First-principles data

We ran r²SCAN on Ba2NdSbO6 in R-3, No. 148 and found that its mean Bader effective charge Q_B of Ba is 1.58 e, its mean Bader effective charge Q_B of Nd is 2.18 e, its mean Bader effective charge Q_B of Sb is 3.04 e and its mean Bader effective charge Q_B of O is -1.40 e.

When Ca2InAlF8 in P2/m, No. 10 is calculated with r²SCAN, the mean Bader effective charge Q_B of Ca is 1.70 e, the mean Bader effective charge Q_B of In is 0.95 e, the mean Bader effective charge Q_B of Al is 2.64 e and the mean Bader effective charge Q_B of F is -0.88 e.

We ran r²SCAN on Ag2GaGeS4 in I-4, No. 82 and found that its mean Bader effective charge Q_B of Ag is 0.44 e, its mean Bader effective charge Q_B of Ga is 1.31 e, its mean Bader effective charge Q_B of Ge is 1.07 e and its mean Bader effective charge Q_B of S is -0.82 e.

We ran r²SCAN on Mg2CdZnS4 in I-42m, No. 121 and found that its mean Bader effective charge Q_B of Mg is 1.68 e, its mean Bader effective charge Q_B of Cd is 0.93 e, its mean Bader effective charge Q_B of Zn is 0.97 e and its mean Bader effective charge Q_B of S is -1.31 e.

When Cs6OTe2 in Fm-3m, No. 225 is calculated with r2SCAN+rVV10, the mean Bader effective charge Q_B of Cs is 0.72 e, the mean Bader effective charge Q_B of O is -1.41 e and the mean Bader effective charge Q_B of Te is -1.46 e.

When NaBeInBr4 in P21/m is calculated with r2SCAN+rVV10, the mean Bader effective charge Q_B of Na is 0.89 e, the mean Bader effective charge Q_B of Be is 1.68 e, the mean Bader effective charge Q_B of In is 0.78 e and the mean Bader effective charge Q_B of Br is -0.84 e.

We ran r²SCAN on FePd6Te in P4/mmm and found that its mean Bader effective charge Q_B of Fe is 0.86 e, its mean Bader effective charge Q_B of Pd is -0.19 e and its mean Bader effective charge Q_B of Te is 0.31 e.

When Y6CrSi2S14 in P1, No. 1 is calculated with r²SCAN, the mean Bader effective charge Q_B of Y is 2.05 e, the mean Bader effective charge Q_B of Cr is 1.20 e, the mean Bader effective charge Q_B of Si is 2.72 e and the mean Bader effective charge Q_B of S is -1.35 e.

When LaRhGe2Si in I4mm, No. 107 is calculated with r²SCAN, the mean Bader effective charge Q_B of La is 1.57 e, the mean Bader effective charge Q_B of Rh is -1.04 e, the mean Bader effective charge Q_B of Ge is -0.16 e and the mean Bader effective charge Q_B of Si is -0.21 e.

We ran r²SCAN on RbNa2VO4 in I-42m, No. 121 and found that its mean Bader effective charge Q_B of Rb is 0.84 e, its mean Bader effective charge Q_B of Na is 0.88 e, its mean Bader effective charge Q_B of V is 2.23 e and its mean Bader effective charge Q_B of O is -1.21 e.

When MgPtTe in F-43m, No. 216 is calculated with r²SCAN, the mean Bader effective charge Q_B of Mg is 1.64 e, the mean Bader effective charge Q_B of Pt is -1.43 e and the mean Bader effective charge Q_B of Te is -0.21 e.

We ran r2SCAN+rVV10 on InNb3Te3 in P2_1/m, No. 11 and found that its mean Bader effective charge Q_B of In is 0.54 e, its mean Bader effective charge Q_B of Nb is 0.66 e and its mean Bader effective charge Q_B of Te is -0.84 e.

When LaPdIn4 in Cmcm, No. 63 is calculated with r²SCAN, the mean Bader effective charge Q_B of La is 1.40 e, the mean Bader effective charge Q_B of Pd is -1.02 e and the mean Bader effective charge Q_B of In is -0.10 e.

We ran r²SCAN on NbAgAu2 in P4/mmm, No. 123 and found that its mean Bader effective charge Q_B of Nb is 1.10 e, its mean Bader effective charge Q_B of Ag is 0.13 e and its mean Bader effective charge Q_B of Au is -0.61 e.

When Ti3Ni2Rh in P2/m is calculated with r²SCAN, the mean Bader effective charge Q_B of Ti is 1.35 e, the mean Bader effective charge Q_B of Ni is -1.25 e and the mean Bader effective charge Q_B of Rh is -1.55 e.

We ran r²SCAN on TiCuZnIn in Pmmm, No. 47 and found that its mean Bader effective charge Q_B of Ti is 1.22 e, its mean Bader effective charge Q_B of Cu is -0.55 e, its mean Bader effective charge Q_B of Zn is -0.38 e and its mean Bader effective charge Q_B of In is -0.29 e.

We ran r²SCAN on SrCu2Al in P6_3/mmc, No. 194 and found that its mean Bader effective charge Q_B of Sr is 1.35 e, its mean Bader effective charge Q_B of Cu is -1.21 e and its mean Bader effective charge Q_B of Al is 1.07 e.

When ZrAg4 in Pnma is calculated with r²SCAN, the mean Bader effective charge Q_B of Zr is 1.61 e and the mean Bader effective charge Q_B of Ag is -0.40 e.

When Ti4Nb4Al in Fmmm, No. 69 is calculated with r²SCAN, the mean Bader effective charge Q_B of Ti is 0.71 e, the mean Bader effective charge Q_B of Nb is -0.47 e and the mean Bader effective charge Q_B of Al is -0.96 e.

When Ba4PtSi3 in Pmm2, No. 25 is calculated with r²SCAN, the mean Bader effective charge Q_B of Ba is 1.14 e, the mean Bader effective charge Q_B of Pt is -1.93 e and the mean Bader effective charge Q_B of Si is -0.87 e.

When SrPd5P3 in Cmcm, No. 63 is calculated with r²SCAN, the mean Bader effective charge Q_B of Sr is 1.47 e, the mean Bader effective charge Q_B of Pd is -0.13 e and the mean Bader effective charge Q_B of P is -0.28 e.

When KLiCeI5 in C2/c, No. 15 is calculated with r2SCAN+U, the mean Bader effective charge Q_B of K is 0.87 e, the mean Bader effective charge Q_B of Li is 0.90 e, the mean Bader effective charge Q_B of Ce is 1.89 e and the mean Bader effective charge Q_B of I is -0.73 e.

We ran r²SCAN on Rb3Ag2HgF9 in P-3m1 and found that its mean Bader effective charge Q_B of Rb is 0.92 e, its mean Bader effective charge Q_B of Ag is 1.21 e, its mean Bader effective charge Q_B of Hg is 1.33 e and its mean Bader effective charge Q_B of F is -0.72 e.